First-principles data

GFN1-xTB (tight binding) gives Sn3PbGe4Si4 in Cm (+0.5% uniaxial strain along [010]) a volume of 26.6 Å³ per atom.
GFN1-xTB (tight binding) predicts that CuAu-ordered InGaP2 in P-4m2 has a volume of 24.1 Å³ per atom.
GGA-PBE gives InGa2P3 in Cmc2_1 (+2% uniaxial strain along [100]) a hole mass (harmonic mean over directions) of 0.201 m_e, an energy relative to the unstrained cell of 2.925 meV/atom and a uniaxial stress, positive in tension of 2.110 GPa.
GGA-PBEsol gives Ba2ZrTiO6 in Fm-3m (started as Fm-3m) a formation energy of -3.31 eV per atom.